formula  space group  theory  electron effective mass [m0]
Al1 In1 O3  R-3c, No. 167  DFT (PBE)  0.27